{"compound": "Hf substituted at the Nb position in non-crystalline NbN", "system": "mean over sites", "method": "RPBE on r2SCAN geometries", "remark": "not checked against measurements; a learned potential made the glass; sites were chosen for an easy hop of the host's atom", "impurity–vacancy binding energy with a neighboring V_Nb (positive values mean attraction) [eV]": 0.04, "barrier to jump into a neighbouring Nb vacancy [eV]": 1.15, "vacancy-mechanism activation energy referenced to Nb self-diffusion, ΔEm − Eb with Eb positive for attraction [eV]": -0.33}